Relaxed structures from a DFT study of Hf on Si's site next to Si on N's site in Si3N4 (P63/m)

They can include metastable forms and reference structures, such as a clean host or a free molecule. Learned potentials proposed many of the starting structures, and made any amorphous part.

A periodic cell (HfN95Si72, net moment 1 μB), relaxed in HSE06:
168
Lattice="0 -13.1593 0 11.3963 -6.5797 0 -3.7988 6.5797 11.6104" pbc="T T T"
Si 1.598 -8.24 0.614
N 1.463 -6.543 0.564
N 8.617 -15.315 0.738
Si 5.39 -14.698 0.728
Si 10.05 -14.333 0.719
N 5.247 -12.977 0.743
N 1.356 -11.252 0.709
N 8.934 -11.226 0.724
Si -0.224 -10.551 0.717
Si 7.374 -10.48 0.734
N -0.017 -8.842 0.699
N 4.821 -8.769 0.699
N 7.59 -8.769 0.732
Si 9.178 -8.091 0.717
Si 6.209 -7.727 0.721
N 8.96 -6.378 0.705
N 5.169 -4.601 0.726
Si 3.578 -3.9 0.745
N 1.012 -2.172 0.729
N 3.8 -2.186 0.707
Si 2.416 -1.16 0.724
N 2.378 -8.864 2.029
Si 4.026 -9.336 2.125
N 10.366 -17.637 2.164
Si 7.801 -15.832 2.178
N 6.221 -15.135 2.185
N 2.391 -13.37 2.172
N 10.118 -13.354 2.187
Si 5.211 -12.041 2.188
Si 2.216 -11.649 2.162
Si 9.763 -11.618 2.185
N 3.83 -11.035 2.181
N 6.572 -10.974 2.185
N 10.011 -8.482 2.17
N 6.163 -6.774 2.177
Si 8.939 -5.447 2.164
Si 5.984 -5.042 2.186
N 7.584 -4.383 2.177
N -0.121 -4.305 2.221
N 2.834 -4.325 2.218
Si 0.186 -2.642 2.181
Hf 1.331 -5.728 2.406
Si 1.487 -8.235 3.394
N 8.595 -15.312 3.628
Si 5.41 -14.665 3.644
Si 10.021 -14.341 3.632
N 5.252 -12.949 3.65
N 1.369 -11.219 3.623
N 8.923 -11.234 3.649
Si -0.241 -10.587 3.623
Si 7.368 -10.483 3.64
N -0.072 -8.886 3.621
N 4.801 -8.766 3.598
N 7.585 -8.772 3.626
Si 9.172 -8.088 3.618
Si 6.215 -7.725 3.619
N 8.958 -6.374 3.627
N 1.008 -2.141 3.627
Si 2.416 -1.137 3.629
N 5.181 -4.562 3.655
Si 3.599 -3.827 3.659
N 3.817 -2.13 3.653
Si 3.064 -6.705 4.197
N 2.437 -8.457 4.996
Si 5.179 -11.999 5.087
Si 2.196 -11.654 5.078
N 3.782 -10.97 5.074
N 6.554 -10.954 5.092
Si 4.03 -9.282 5.065
N -1.37 -6.793 5.07
N 6.203 -6.777 5.075
Si 8.948 -5.438 5.079
Si -1.591 -5.069 5.083
Si 6 -5.046 5.097
N -0.003 -4.378 5.105
N 7.592 -4.377 5.091
Si 0.215 -2.653 5.074
Si 7.808 -2.666 5.088
N -1.382 -1.97 5.06
N 6.234 -1.957 5.1
N 2.393 -0.201 5.088
N -1.024 2.121 5.089
Si 1.442 -5.345 5.212
N 2.756 -4.18 5.16
N 8.63 -15.335 6.533
N 5.221 -12.932 6.535
N 1.381 -11.171 6.525
N 8.964 -11.208 6.531
Si -0.213 -10.494 6.524
Si 7.384 -10.487 6.537
N 0.009 -8.777 6.502
N 7.592 -8.775 6.526
N 4.805 -8.742 6.513
Si 1.574 -8.07 6.531
Si 9.182 -8.103 6.509
Si -1.369 -7.735 6.529
Si 6.221 -7.727 6.525
N 8.983 -6.385 6.52
N 1.016 -2.15 6.528
Si 2.423 -1.136 6.542
N 1.407 -6.353 6.63
N 5.168 -4.597 6.552
Si 3.61 -3.834 6.593
N 3.827 -2.134 6.6
Si 5.413 -1.489 6.55
N -1.374 -1.983 7.941
Si 5.177 -11.997 7.986
N 3.8 -10.957 7.977
N 6.576 -10.98 7.984
Si 4.009 -9.246 7.977
N 2.424 -8.55 7.967
N -1.399 -6.792 7.98
N 6.184 -6.785 7.98
Si -1.587 -5.068 7.983
Si 6.008 -5.06 7.996
N 0.001 -4.381 8.002
N 2.785 -4.377 8.021
N 7.6 -4.389 7.984
Si 0.215 -2.666 7.97
Si 7.822 -2.677 7.989
N 6.248 -1.955 7.992
N 2.384 -0.187 7.989
Si -2.417 1.148 7.963
Si 2.208 1.533 7.985
N -1.017 2.173 7.974
Si 1.39 -5.406 8.057
Si 7.388 -10.497 9.434
N 0.005 -8.78 9.418
N 7.597 -8.781 9.419
N 4.816 -8.748 9.429
Si 1.594 -8.11 9.435
Si -1.374 -7.744 9.433
Si 6.224 -7.738 9.429
N -2.432 -4.635 9.428
N 1.035 -2.177 9.415
Si -2.204 -1.537 9.386
Si 5.4 -1.519 9.439
Si 2.427 -1.145 9.434
N -2.374 0.188 9.387
N 5.195 0.202 9.425
N 1.373 1.978 9.433
Si -0.217 2.667 9.437
N -2.77 4.389 9.441
N 1.429 -6.386 9.472
N 5.177 -4.613 9.451
Si 3.596 -3.897 9.466
N 3.809 -2.185 9.457
Si 0.232 -2.713 10.849
N -1.369 -2.088 10.784
Si 5.158 -12.01 10.872
N 3.795 -10.958 10.881
N 6.569 -11.012 10.871
Si 4.016 -9.246 10.887
N 2.429 -8.562 10.885
N -1.398 -6.799 10.878
N 6.2 -6.799 10.886
Si 1.394 -5.447 10.916
Si -1.588 -5.082 10.875
Si 6.014 -5.076 10.897
N 0.012 -4.421 10.896
N 2.771 -4.397 10.9
N 7.61 -4.418 10.9
Si 7.818 -2.697 10.895
N 6.231 -1.98 10.889
N 2.382 -0.196 10.885
Si -2.4 1.108 10.856
Si 2.202 1.529 10.888
N -1.02 2.166 10.888

A periodic cell (HfN95Si72, charge -1), relaxed in HSE06:
168
Lattice="0 -13.1593 0 11.3963 -6.5797 0 -3.7988 6.5797 11.6104" pbc="T T T"
Si 1.592 -8.235 0.636
N 1.47 -6.545 0.553
N 8.614 -15.32 0.734
Si 5.394 -14.691 0.726
Si 10.045 -14.332 0.72
N 5.251 -12.971 0.743
N 1.353 -11.254 0.709
N 8.941 -11.219 0.724
Si -0.226 -10.549 0.72
Si 7.379 -10.48 0.735
N -0.024 -8.843 0.693
N 4.818 -8.767 0.704
N 7.59 -8.768 0.732
Si 9.18 -8.092 0.72
Si 6.206 -7.728 0.726
N 8.959 -6.378 0.705
N 5.168 -4.599 0.724
Si 3.576 -3.889 0.746
N 1.011 -2.166 0.728
N 3.806 -2.176 0.696
Si 2.418 -1.157 0.724
N 2.368 -8.865 2.041
Si 4.011 -9.323 2.135
N 10.366 -17.641 2.164
Si 7.804 -15.832 2.18
N 6.225 -15.129 2.184
N 2.397 -13.366 2.17
N 10.092 -13.356 2.18
Si 5.211 -12.033 2.189
Si 2.216 -11.643 2.165
Si 9.776 -11.617 2.187
N 3.83 -11.029 2.181
N 6.579 -10.976 2.185
N 10.016 -8.482 2.17
N 6.166 -6.774 2.181
Si 8.939 -5.448 2.166
Si 5.979 -5.041 2.187
N 7.582 -4.385 2.176
N -0.113 -4.306 2.233
N 2.829 -4.286 2.206
Si 0.193 -2.65 2.186
Hf 1.351 -5.756 2.419
Si 1.481 -8.156 3.405
N 8.598 -15.316 3.627
Si 5.411 -14.659 3.643
Si 10.039 -14.348 3.627
N 5.255 -12.942 3.649
N 1.362 -11.242 3.624
Si -0.238 -10.584 3.626
Si 7.376 -10.486 3.641
N -0.068 -8.897 3.625
N 4.805 -8.77 3.601
N 7.59 -8.776 3.624
Si 9.178 -8.092 3.621
Si 6.217 -7.729 3.625
N 8.962 -6.377 3.626
Si 3.587 -3.819 3.649
N 1.007 -2.128 3.63
Si 2.418 -1.131 3.631
N 8.931 -11.232 3.651
N 5.176 -4.557 3.652
N 3.822 -2.119 3.652
Si 3.167 -6.651 4.243
N 2.395 -8.51 5
Si 5.177 -11.99 5.086
Si 2.199 -11.648 5.078
N 3.784 -10.962 5.075
N 6.562 -10.96 5.092
Si 3.999 -9.257 5.064
N -1.381 -6.798 5.07
N 6.26 -6.781 5.078
Si 8.94 -5.44 5.08
Si -1.576 -5.071 5.082
Si 5.986 -5.06 5.094
N 0.012 -4.388 5.113
N 7.583 -4.379 5.09
Si 0.226 -2.667 5.077
Si 7.809 -2.67 5.084
N -1.376 -1.976 5.063
N 6.237 -1.951 5.099
N 2.401 -0.197 5.093
N -1.028 2.115 5.091
Si 1.478 -5.369 5.198
N 2.737 -4.129 5.156
N 8.628 -15.339 6.533
N 5.222 -12.929 6.534
N 1.376 -11.179 6.528
N 8.969 -11.209 6.53
Si -0.216 -10.493 6.522
Si 7.389 -10.491 6.536
N 0.003 -8.78 6.513
N 7.596 -8.78 6.531
N 4.808 -8.747 6.512
Si 1.576 -8.07 6.515
Si 9.185 -8.106 6.51
Si -1.368 -7.735 6.528
Si 6.222 -7.731 6.522
N 8.987 -6.388 6.522
N 1.014 -2.142 6.536
Si 5.415 -1.487 6.549
Si 2.425 -1.136 6.544
N 1.371 -6.358 6.64
N 5.169 -4.592 6.553
Si 3.607 -3.833 6.585
N 3.83 -2.131 6.609
N -1.376 -1.981 7.948
Si 5.176 -11.996 7.985
N 3.799 -10.957 7.979
N 6.579 -10.984 7.985
Si 4.006 -9.243 7.971
N 2.423 -8.549 7.965
N -1.409 -6.791 7.982
N 6.184 -6.786 7.978
Si -1.587 -5.067 7.983
Si 6.007 -5.06 7.992
N -0.002 -4.376 8.013
N 2.782 -4.378 8.018
N 7.6 -4.391 7.985
Si 0.213 -2.663 7.975
Si 7.823 -2.679 7.988
N 6.25 -1.953 7.993
N 2.386 -0.187 7.994
Si -2.416 1.146 7.964
Si 2.206 1.533 7.985
N -1.018 2.172 7.975
Si 1.382 -5.408 8.051
Si 7.387 -10.496 9.435
N 0.005 -8.776 9.417
N 4.815 -8.75 9.427
N 7.595 -8.781 9.42
Si 1.595 -8.106 9.429
Si -1.375 -7.742 9.432
Si 6.221 -7.737 9.428
N -2.434 -4.634 9.429
N 5.177 -4.613 9.449
N 1.032 -2.173 9.422
Si -2.206 -1.536 9.395
Si 5.4 -1.52 9.439
Si 2.426 -1.145 9.438
N -2.373 0.189 9.388
N 5.194 0.201 9.425
N 1.372 1.978 9.433
Si -0.218 2.67 9.436
N -2.771 4.388 9.441
N 1.428 -6.382 9.474
Si 3.595 -3.899 9.461
N 3.808 -2.186 9.459
N -1.377 -2.094 10.794
Si 5.157 -12.011 10.873
N 3.794 -10.959 10.878
N 6.568 -11.014 10.871
Si 4.015 -9.247 10.884
N 2.431 -8.558 10.881
N -1.4 -6.797 10.876
N 6.193 -6.798 10.884
Si 1.394 -5.443 10.916
Si -1.589 -5.078 10.877
Si 6.015 -5.074 10.897
N 0.012 -4.419 10.899
N 2.774 -4.396 10.9
N 7.611 -4.417 10.898
Si 0.225 -2.709 10.857
Si 7.819 -2.696 10.897
N 6.231 -1.979 10.889
N 2.382 -0.197 10.888
Si -2.396 1.109 10.861
Si 2.2 1.529 10.889
N -1.019 2.174 10.885

A periodic cell (HfN95Si72, charge -2, net moment 1 μB), relaxed in HSE06:
168
Lattice="0 -13.1593 0 11.3963 -6.5797 0 -3.7988 6.5797 11.6104" pbc="T T T"
N 1.441 -6.556 0.552
N 8.615 -15.325 0.727
Si 5.4 -14.689 0.719
Si 10.047 -14.33 0.722
N 5.258 -12.971 0.73
N 1.349 -11.261 0.709
N 8.95 -11.215 0.723
Si -0.226 -10.547 0.722
Si 7.385 -10.486 0.728
N -0.026 -8.846 0.696
N 4.823 -8.774 0.703
N 7.592 -8.771 0.727
Si 1.591 -8.232 0.654
Si 9.181 -8.093 0.723
Si 6.207 -7.733 0.729
N 8.96 -6.377 0.706
N 5.173 -4.598 0.721
Si 3.583 -3.883 0.743
N 1.011 -2.16 0.73
N 3.812 -2.17 0.687
Si 2.42 -1.156 0.726
N 2.376 -8.883 2.048
Si 4.018 -9.336 2.137
N 10.367 -17.635 2.167
Si 7.813 -15.829 2.181
N 6.231 -15.125 2.179
N 2.398 -13.368 2.172
N 10.069 -13.357 2.174
Si 5.218 -12.037 2.181
Si 2.216 -11.643 2.166
Si 9.79 -11.616 2.194
N 3.832 -11.044 2.17
N 6.59 -10.988 2.177
N 10.017 -8.473 2.171
N 6.171 -6.776 2.18
Si 8.942 -5.443 2.168
Si 5.979 -5.043 2.189
N 7.582 -4.383 2.173
N -0.106 -4.299 2.227
N 2.843 -4.258 2.202
Si 0.193 -2.65 2.194
Hf 1.395 -5.741 2.454
Si 1.515 -8.113 3.419
N 8.614 -15.317 3.626
Si 5.415 -14.659 3.64
Si 10.062 -14.328 3.634
N 5.263 -12.943 3.645
N 1.36 -11.248 3.626
Si -0.231 -10.564 3.627
Si 7.376 -10.483 3.638
N -0.047 -8.88 3.627
N 4.864 -8.861 3.591
N 7.593 -8.773 3.62
Si 9.177 -8.084 3.623
Si 6.206 -7.736 3.627
N 8.965 -6.369 3.625
N 1 -2.12 3.639
Si 2.416 -1.131 3.635
N 8.932 -11.225 3.651
N 5.18 -4.546 3.651
Si 3.581 -3.813 3.655
N 3.826 -2.112 3.655
Si 3.303 -6.647 4.259
N 2.409 -8.526 5
Si 5.18 -11.992 5.084
Si 2.202 -11.645 5.079
N 3.787 -10.967 5.08
N 6.568 -10.967 5.093
Si 4.01 -9.256 5.053
N -1.421 -6.79 5.084
N 6.306 -6.784 5.081
Si 1.415 -5.428 5.083
Si 8.939 -5.437 5.08
Si -1.578 -5.055 5.092
Si 5.983 -5.069 5.092
N 7.581 -4.378 5.09
N 2.703 -4.133 5.132
Si 0.217 -2.66 5.094
Si 7.817 -2.669 5.082
N -1.378 -1.946 5.066
N 6.243 -1.948 5.096
N 2.406 -0.195 5.097
N -1.029 2.122 5.09
N -0.026 -4.342 5.194
N 8.63 -15.345 6.538
N 5.22 -12.935 6.534
N 1.372 -11.183 6.529
N 8.953 -11.212 6.543
Si -0.218 -10.488 6.521
Si 7.385 -10.492 6.54
N 0.003 -8.778 6.512
N 4.822 -8.757 6.51
N 7.598 -8.783 6.538
Si 1.58 -8.063 6.494
Si 9.185 -8.101 6.514
Si -1.37 -7.73 6.528
Si 6.229 -7.733 6.52
N 8.99 -6.381 6.528
N 5.162 -4.593 6.546
N 1.011 -2.12 6.548
Si 5.411 -1.496 6.545
Si 2.429 -1.136 6.546
N 1.348 -6.362 6.6
Si 3.582 -3.85 6.556
N 3.827 -2.142 6.601
Si 5.172 -11.999 7.984
N 3.797 -10.957 7.978
N 6.571 -10.984 7.99
Si 4.007 -9.242 7.962
N 2.425 -8.545 7.954
N -1.415 -6.791 7.987
N 6.183 -6.786 7.977
Si 1.374 -5.415 8.01
Si -1.591 -5.065 7.986
Si 6.002 -5.06 7.985
N -0.007 -4.376 8.029
N 2.776 -4.385 8.004
N 7.597 -4.392 7.985
Si 0.211 -2.665 7.976
Si 7.822 -2.681 7.988
N -1.378 -1.98 7.954
N 6.249 -1.955 7.992
N 2.397 -0.186 7.998
Si -2.417 1.148 7.968
Si 2.206 1.532 7.984
N -1.019 2.175 7.976
Si 7.384 -10.495 9.437
N 0.006 -8.777 9.415
N 4.815 -8.752 9.421
N 7.593 -8.78 9.422
Si 1.596 -8.103 9.416
Si -1.375 -7.743 9.433
Si 6.219 -7.737 9.426
N -2.438 -4.635 9.433
N 5.175 -4.614 9.444
Si 3.59 -3.905 9.446
N 1.029 -2.172 9.425
Si -2.206 -1.535 9.404
Si 5.398 -1.524 9.439
Si 2.425 -1.148 9.439
N -2.371 0.19 9.392
N 5.193 0.198 9.426
N 1.37 1.975 9.433
Si -0.22 2.669 9.438
N -2.771 4.387 9.444
N 1.427 -6.381 9.452
N 3.806 -2.19 9.454
N -1.378 -2.095 10.802
Si 5.157 -12.012 10.873
N 3.794 -10.961 10.873
N 6.566 -11.015 10.873
Si 4.016 -9.249 10.88
N 2.432 -8.557 10.871
N -1.398 -6.797 10.876
N 6.186 -6.799 10.88
Si 1.395 -5.445 10.899
Si -1.589 -5.079 10.878
Si 6.016 -5.074 10.896
N 0.011 -4.421 10.898
N 2.777 -4.4 10.891
N 7.612 -4.417 10.893
Si 0.222 -2.709 10.86
Si 7.82 -2.698 10.901
N 6.231 -1.978 10.889
N 2.384 -0.2 10.889
Si -2.398 1.102 10.874
Si 2.201 1.526 10.888
N -1.019 2.173 10.887

A periodic cell (HfN95Si72, net moment 1 μB), relaxed in DD-r2SCAN (24.8% exact exchange):
168
Lattice="0 -13.1054 0 11.3496 -6.5527 0 -3.7832 6.5527 11.5686" pbc="T T T"
Si 1.59 -8.201 0.61
N 1.458 -6.512 0.559
N 8.579 -15.25 0.734
Si 5.367 -14.63 0.725
Si 10.006 -14.273 0.716
N 5.225 -12.917 0.74
N 1.352 -11.202 0.706
N 8.9 -11.177 0.721
Si -0.222 -10.505 0.713
Si 7.346 -10.433 0.731
N -0.017 -8.802 0.695
N 4.797 -8.73 0.696
N 7.558 -8.729 0.73
Si 9.139 -8.052 0.714
Si 6.181 -7.693 0.719
N 8.922 -6.345 0.702
N 5.148 -4.579 0.723
Si 3.564 -3.879 0.742
N 1.005 -2.16 0.725
N 3.784 -2.172 0.703
Si 2.404 -1.154 0.72
N 2.366 -8.82 2.021
Si 4.006 -9.294 2.118
N 10.324 -17.56 2.155
Si 7.766 -15.763 2.17
N 6.193 -15.067 2.177
N 2.381 -13.314 2.163
N 10.075 -13.298 2.179
Si 5.191 -11.985 2.18
Si 2.207 -11.602 2.153
Si 9.724 -11.569 2.176
N 3.812 -10.986 2.172
N 6.547 -10.924 2.177
N 9.968 -8.442 2.162
N 6.137 -6.745 2.169
Si 8.902 -5.419 2.156
Si 5.959 -5.02 2.179
N 7.551 -4.362 2.169
N -0.122 -4.283 2.212
N 2.822 -4.294 2.209
Si 0.183 -2.628 2.172
Hf 1.328 -5.701 2.398
Si 1.48 -8.205 3.384
N 8.556 -15.248 3.614
Si 5.387 -14.598 3.63
Si 9.976 -14.281 3.618
N 5.23 -12.889 3.636
N 1.365 -11.169 3.609
N 8.888 -11.185 3.635
Si -0.239 -10.541 3.609
Si 7.34 -10.436 3.626
N -0.074 -8.846 3.607
N 4.783 -8.734 3.585
N 7.554 -8.733 3.613
Si 9.134 -8.049 3.604
Si 6.187 -7.693 3.606
N 8.921 -6.342 3.613
N 5.161 -4.538 3.642
Si 3.586 -3.804 3.644
N 1.001 -2.129 3.614
N 3.802 -2.114 3.64
Si 2.403 -1.13 3.615
Si 3.028 -6.674 4.184
Si 4.013 -9.242 5.045
N 2.425 -8.421 4.979
N -1.379 -1.957 5.041
Si 5.16 -11.945 5.068
Si 2.187 -11.605 5.059
N 3.766 -10.923 5.055
N 6.529 -10.905 5.073
N -1.366 -6.765 5.051
N 6.176 -6.747 5.055
Si 8.912 -5.41 5.06
Si -1.584 -5.047 5.064
Si 5.975 -5.023 5.077
N -0.002 -4.357 5.083
N 7.56 -4.355 5.072
N 2.746 -4.152 5.142
Si 7.773 -2.651 5.069
Si 0.211 -2.637 5.054
N 6.206 -1.943 5.081
N 2.381 -0.198 5.07
N -1.018 2.118 5.07
Si 1.439 -5.311 5.202
N 8.592 -15.27 6.509
N 5.199 -12.873 6.511
N 8.929 -11.159 6.507
N 1.377 -11.122 6.501
Si -0.211 -10.448 6.5
Si 7.357 -10.44 6.513
N 0.008 -8.737 6.478
N 4.783 -8.704 6.488
N 7.561 -8.735 6.501
Si 9.143 -8.063 6.484
Si 1.565 -8.031 6.509
Si -1.366 -7.701 6.505
Si 6.193 -7.693 6.5
N 8.946 -6.352 6.496
N 5.148 -4.575 6.528
N 1.009 -2.138 6.504
Si 5.39 -1.476 6.526
Si 2.411 -1.129 6.519
N 1.398 -6.321 6.609
Si 3.598 -3.812 6.569
N 3.811 -2.119 6.576
N 3.784 -10.909 7.948
Si 3.99 -9.204 7.947
N 2.412 -8.51 7.938
N 6.158 -6.756 7.95
Si 0.21 -2.65 7.941
N -1.371 -1.97 7.912
Si -2.406 1.149 7.934
N -1.011 2.169 7.944
Si 5.157 -11.942 7.957
N 6.551 -10.93 7.955
N -1.394 -6.762 7.951
Si 1.385 -5.378 8.029
Si -1.58 -5.045 7.954
Si 5.984 -5.037 7.966
N 0.001 -4.358 7.973
N 2.775 -4.354 7.992
N 7.569 -4.367 7.955
Si 7.786 -2.662 7.959
N 6.22 -1.942 7.963
N 2.373 -0.184 7.96
Si 2.199 1.528 7.956
Si 7.359 -10.45 9.399
N 0.004 -8.739 9.383
N 4.793 -8.71 9.394
N 7.565 -8.741 9.384
Si 1.586 -8.07 9.401
Si -1.371 -7.71 9.398
Si 6.196 -7.704 9.394
N 1.423 -6.353 9.438
N -2.421 -4.613 9.394
N 5.157 -4.591 9.416
Si 3.583 -3.877 9.431
N 1.028 -2.165 9.381
N 3.792 -2.172 9.423
Si -2.197 -1.524 9.351
Si 5.376 -1.506 9.405
Si 2.414 -1.138 9.4
N -2.364 0.194 9.352
N 5.173 0.208 9.391
N 1.369 1.974 9.399
Si -0.214 2.66 9.403
N -2.761 4.373 9.406
N -1.366 -2.075 10.744
Si 5.137 -11.955 10.833
N 6.543 -10.961 10.831
N 3.779 -10.909 10.841
Si 3.996 -9.204 10.847
N 2.417 -8.522 10.845
N -1.393 -6.77 10.838
N 6.174 -6.77 10.846
Si -1.581 -5.06 10.836
Si 0.227 -2.697 10.81
N 6.203 -1.967 10.849
N 2.371 -0.194 10.845
Si -2.388 1.11 10.817
Si 2.193 1.524 10.85
N -1.014 2.164 10.848
Si 1.389 -5.418 10.877
Si 5.989 -5.054 10.857
N 0.011 -4.399 10.856
N 2.761 -4.373 10.86
N 7.579 -4.396 10.86
Si 7.782 -2.681 10.855

A periodic cell (HfN95Si72, charge -1), relaxed in DD-r2SCAN (24.8% exact exchange):
168
Lattice="0 -13.1054 0 11.3496 -6.5527 0 -3.7832 6.5527 11.5686" pbc="T T T"
N 1.464 -6.515 0.548
Si 1.584 -8.197 0.631
N 8.576 -15.257 0.73
Si 5.37 -14.626 0.722
Si 10.001 -14.273 0.716
N 5.228 -12.912 0.74
N 1.348 -11.205 0.706
N 8.904 -11.172 0.72
Si -0.224 -10.503 0.716
Si 7.349 -10.434 0.731
N -0.025 -8.804 0.689
N 4.794 -8.73 0.701
N 7.557 -8.729 0.729
Si 9.14 -8.054 0.716
Si 6.177 -7.695 0.724
N 8.92 -6.347 0.701
N 5.147 -4.578 0.721
Si 3.561 -3.871 0.744
N 1.004 -2.155 0.724
N 3.789 -2.164 0.692
Si 2.405 -1.152 0.72
N 2.356 -8.822 2.032
Si 3.991 -9.283 2.127
N 10.324 -17.565 2.155
Si 7.767 -15.765 2.17
N 6.196 -15.063 2.174
N 2.386 -13.312 2.161
N 10.049 -13.301 2.171
Si 5.19 -11.979 2.18
Si 2.206 -11.598 2.156
Si 9.734 -11.57 2.177
N 3.812 -10.982 2.171
N 6.553 -10.928 2.176
N 9.972 -8.443 2.161
N 6.139 -6.746 2.173
Si 8.902 -5.421 2.158
Si 5.953 -5.021 2.18
N 7.549 -4.365 2.167
N -0.117 -4.284 2.222
N 2.817 -4.26 2.199
Si 0.189 -2.636 2.176
Hf 1.343 -5.732 2.412
Si 1.472 -8.127 3.392
N 8.558 -15.252 3.612
Si 5.388 -14.593 3.629
Si 9.992 -14.289 3.613
N 5.233 -12.884 3.635
N 1.358 -11.193 3.61
N 8.895 -11.185 3.637
Si -0.236 -10.54 3.611
Si 7.347 -10.441 3.627
N -0.072 -8.858 3.61
N 4.786 -8.74 3.587
N 7.558 -8.738 3.61
Si 9.139 -8.054 3.606
Si 6.188 -7.699 3.611
N 8.924 -6.346 3.613
N 5.157 -4.532 3.639
Si 3.574 -3.796 3.635
N 0.999 -2.118 3.616
N 3.806 -2.104 3.638
Si 2.405 -1.125 3.617
Si 3.131 -6.623 4.229
Si 3.982 -9.22 5.043
N 2.383 -8.474 4.981
N -1.377 -6.771 5.05
N -1.373 -1.965 5.044
Si 5.158 -11.937 5.067
Si 2.19 -11.6 5.059
N 3.768 -10.916 5.056
N 6.537 -10.912 5.073
N 6.229 -6.752 5.058
Si 8.905 -5.414 5.06
Si -1.569 -5.051 5.062
Si 5.962 -5.037 5.074
N 0.013 -4.369 5.089
N 7.552 -4.359 5.071
N 2.728 -4.101 5.137
Si 0.222 -2.653 5.056
Si 7.773 -2.656 5.065
N 6.209 -1.938 5.08
N 2.388 -0.196 5.074
N -1.023 2.11 5.072
Si 1.478 -5.337 5.188
N 8.59 -15.274 6.508
N 5.2 -12.871 6.51
N 8.934 -11.16 6.505
N 1.371 -11.131 6.503
Si -0.214 -10.449 6.498
Si 7.361 -10.445 6.511
N 0.001 -8.742 6.488
N 4.786 -8.712 6.487
N 7.563 -8.741 6.506
Si 9.145 -8.068 6.486
Si 1.566 -8.032 6.492
Si -1.366 -7.703 6.503
Si 6.193 -7.698 6.496
N 8.949 -6.356 6.498
N 5.149 -4.569 6.528
N 1.006 -2.132 6.511
Si 5.391 -1.475 6.524
Si 2.412 -1.13 6.52
N 1.358 -6.328 6.619
Si 3.595 -3.813 6.561
N 3.814 -2.117 6.585
N 3.782 -10.91 7.949
Si 3.986 -9.202 7.941
N 2.41 -8.51 7.935
N 6.157 -6.758 7.948
Si 0.208 -2.648 7.946
N -1.374 -1.969 7.918
Si -2.406 1.146 7.934
N -1.013 2.168 7.945
Si 5.156 -11.942 7.955
N 6.553 -10.935 7.955
N -1.405 -6.763 7.952
Si 1.376 -5.38 8.022
Si -1.581 -5.045 7.954
Si 5.982 -5.039 7.961
N -0.004 -4.354 7.984
N 2.771 -4.356 7.988
N 7.568 -4.37 7.955
Si 7.787 -2.665 7.958
N 6.221 -1.941 7.963
N 2.375 -0.186 7.965
Si 2.197 1.527 7.956
Si 7.358 -10.451 9.4
N 0.004 -8.737 9.381
N 4.792 -8.714 9.391
N 7.562 -8.742 9.384
Si 1.586 -8.067 9.394
Si -1.373 -7.71 9.397
Si 6.193 -7.705 9.392
N 1.421 -6.351 9.44
N -2.423 -4.613 9.394
N 5.157 -4.592 9.414
Si 3.581 -3.881 9.426
N 1.024 -2.163 9.387
N 3.791 -2.174 9.424
Si -2.199 -1.525 9.36
Si 5.375 -1.508 9.404
Si 2.413 -1.14 9.404
N -2.365 0.193 9.354
N 5.171 0.206 9.39
N 1.367 1.972 9.399
Si -0.215 2.662 9.402
N -2.762 4.372 9.406
Si 5.136 -11.957 10.833
N 6.541 -10.965 10.83
N 3.776 -10.912 10.838
Si 3.994 -9.207 10.844
N 2.417 -8.519 10.841
N -1.395 -6.768 10.836
N 6.166 -6.77 10.843
Si -1.583 -5.058 10.837
Si 0.22 -2.694 10.817
N -1.375 -2.082 10.753
N 6.202 -1.967 10.848
N 2.371 -0.196 10.848
Si -2.385 1.11 10.822
N -1.014 2.17 10.845
Si 1.389 -5.416 10.876
Si 5.99 -5.053 10.857
N 0.01 -4.398 10.858
N 2.763 -4.374 10.859
N 7.579 -4.396 10.857
Si 7.783 -2.682 10.857
Si 2.19 1.523 10.85
